Calculated properties

According to r²SCAN+rVV10, potassium scandium copper phosphide (KSc$_{2}$Cu$_{3}$P$_{4}$) (space group #156) has a width of the photon-energy interval showing hyperbolic behaviour of 0.21 eV, a C* value in CIELAB colour space of 5, a lightness L* of 65, an a* (redness/greenness) of -2, a CIELAB b* of 4 and a lowest of the three principal plasma energies of 0.12 eV.
According to r²SCAN fit to orders, MgMnSeS (space group P4/nmm) (transition: Néel) has a paramagnetic Curie temperature θ$_{p}$ by total-energy mapping of magnetic orders of -352 K and a spin-wave bandwidth (total-energy mapping method) of 25 meV.
At the derived from perturbation theory for the dielectric response (r²SCAN) level, BiPS$_{4}$ (bismuth thiophosphate) (space group #2) shows an in-plane birefringence Δn of 0.256.
According to r²SCAN, La$_{2}$Th$_{2}$O$_{4}$Te$_{3}$ (space group #139) has a calculated E$_{gap}$ of 1.08 eV.
According to HSE, GaO (gallium monoxide) (space group #61) has a calculated E$_{gap}$ of 3.23 eV.
According to time-dependent r²SCAN, cobalt osmium iridium carbide (Co$_{2}$Os$_{3}$Ir$_{4}$C) (space group #164) has an energy of the dominant peak in the electron energy-loss spectrum from time-dependent DFT of 33.2 eV.
According to r²SCAN+rVV10, the Na-Bi compound Na$_{5}$Bi$_{4}$ (space group #71) has a net magnetic moment μ of 0.00 μB/atom.
At the r²SCAN level, RaNH (space group #107) shows an E$_{f}$ of -0.60 eV per atom.